| Crystal | Symmetry | System | Theory | Result |
|---|---|---|---|---|
| Mg2HfO4 | C2/m | - | HSE06+BSE | refractive index n at 589 nm with electron-hole interaction 1.911 |
| Mg4ZnO5 | R-3m | +1.6% biaxial strain in the (0001) plane | r2SCANh | calculated band gap 5.01 eV |
| Ti3NiCu8 | P-3m1 | - | r²SCAN | electronic density of states near the Fermi level (within about 0.4 eV) 0.676 states/eV per atom |
| Au3PO4 | P-3m1 | - | r2SCAN+D3(BJ) | ρ_calc 10.14 g/cm³; average nearest-neighbor distance ⟨dNN⟩ 1.778 Å; a-axis length 7.083 Å; mean distance d_avg of the 2 nearest atoms from the Au site 2.389 Å |